Simulation summary

We ran B3LYP-D4/C-PCM on the first transition state in the aqueous cleavage of the Al-N bond of Al(NH2)2(NH3)-NHAl(NH2)2(NH3) (a cluster model of AlN) by H2O2 (keeping its O-O bond) (3 further explicit waters, etchant at 1 mol/L, a path on which the metal first binds the new group; at this point: Al-O forms) and found that its aluminum–nitrogen separation along the bond to the leaving group is 1.972 Å, its absolute value of the imaginary frequency is 99 cm^-1, its forming Al–O bond distance is 2.922 Å and its angle between the forming bond and the leaving-group bond is 90 deg.

When the transition state of the first step in aqueous-phase Al-N cleavage of the AlN model compound AlCl₂(H₂O)-NHAl(OH)₂(H₂O) by F⁻ (3 further explicit waters, etchant at 1 mol/L, a path on which the metal first binds the new group; at this point: Al-F forms and 2 H transfers) is calculated with B3LYP-D4/C-PCM, the aluminum–nitrogen separation along the bond to the leaving group is 1.902 Å, the absolute value of the imaginary frequency is 161 cm^-1, the forming Al–F bond distance is 2.547 Å and the angle between the forming bond and the leaving-group bond is 77 deg.